Calculated properties

cesium indium antimonide Cs3In2Sb3 (No. 63) by r2SCAN => enthalpy of formation -0.53 eV per atom
bismuth nickel oxide Bi2NiO4 (No. 135) by r2SCAN => enthalpy of formation -1.22 eV per atom
manganese vanadium telluride MnV2Te3 (No. 193) by r2SCAN => enthalpy of formation -0.61 eV per atom
K2GaAlTeSe3 (Cmmm) by HSE06 => enthalpy of formation -1.08 eV per atom
scandium gallium sulfide ScGaS3 (No. 159) by r2SCAN+rVV10 => enthalpy of formation -1.49 eV per atom
Li2H4TeO6 (No. 15) by r2SCAN+D4 => enthalpy of formation -1.42 eV per atom
chromium(III) molybdate (Cr2Mo3O12) (No. 15) by r2SCAN => enthalpy of formation -2.20 eV per atom
Y3NiAl3Si2 (P-62m) by r2SCAN => enthalpy of formation -0.76 eV per atom
Rb2Ti4O9 (P63/m) by r2SCAN => enthalpy of formation -3.06 eV per atom
tantalum vanadium nitride Ta5VN6 (No. 187) by r2SCAN => enthalpy of formation -1.32 eV per atom
GaCr(BO3)2 (R-3) by r2SCAN => enthalpy of formation -2.43 eV per atom
indium tungsten nitride In2WN4 (No. 148) by HSE06 => enthalpy of formation -0.04 eV per atom
aluminum sulfide AlS2 (No. 115) by optB86b-vdW => enthalpy of formation -0.68 eV per atom
Ta6B4C5 (No. 12) by r2SCAN => enthalpy of formation -0.55 eV per atom
BAs (P63mc) by HSE06 => enthalpy of formation -0.10 eV per atom
gallium niobium oxide GaNb7O12 (No. 1) by r2SCAN => enthalpy of formation -2.39 eV per atom
Cu5As2 (R-3m) by r2SCAN => enthalpy of formation 0.08 eV per atom
Sc5BiSb4 (P63/mmc) by r2SCAN+rVV10 => enthalpy of formation -1.07 eV per atom
mercury cadmium telluride HgCd2Te3 (No. 9) by r2SCAN+rVV10 => enthalpy of formation -0.39 eV per atom
Li4NiHfO6 (C2) by r2SCAN => enthalpy of formation -2.28 eV per atom
Al39AsP40 (No. 8) by r2SCAN => enthalpy of formation -0.70 eV per atom
LiSrLa3ZnSb2O12 (Pc) by r2SCAN => enthalpy of formation -2.71 eV per atom
nickel iridium antimonide Ni6IrSb (No. 225) by r2SCAN => enthalpy of formation -0.01 eV per atom
sodium lithium molybdenum selenide Na3LiMo6Se8 (No. 148) by r2SCAN => enthalpy of formation -0.82 eV per atom
Sr4Mg2RuO4 (I4/mmm) by r2SCAN+rVV10 => enthalpy of formation -2.14 eV per atom
filled skutterudite YFe4P12 by r2SCAN => enthalpy of formation -0.54 eV per atom
MoRe3Te2Se4S2 (No. 1) by r2SCAN => enthalpy of formation -0.42 eV per atom
Rb4NaY2TaO8 (No. 64) by r2SCAN+rVV10 => enthalpy of formation -2.69 eV per atom
lithium thallium cerium fluoride LiTl2CeF6 (No. 225) by r2SCAN+U => enthalpy of formation -3.09 eV per atom
potassium metastannate (K2SnO3) (No. 62) by r2SCAN+rVV10 => enthalpy of formation -1.83 eV per atom
titanium technetium silicide TiTcSi (No. 189) by r2SCAN => enthalpy of formation -0.90 eV per atom
barium aluminum tantalum oxide BaAlTaO5 (No. 64) by r2SCAN => enthalpy of formation -3.26 eV per atom